Simulation summary

formula	symmetry	theory	volume [Å³ per atom]
hexagonal Ge2Bi2Te5	No. 164	rVV10	32.6